DFT results

## ZrSc₅Sb₆ [#12], (010) surface, d_slab = 18.4 Å
N12 results
work function: 3.60 eV